monoclinic SnGe2O6 [C2] | r2SCAN meta-GGA | average distance d_avg from O to the 2 nearest atoms: 1.818 Å
Sr2HfZrS4O2 [C2/m] | DFT-LDA | average distance d_avg from O to the 2 nearest atoms: 2.053 Å | average distance d_avg from S to the 2 nearest atoms: 2.485 Å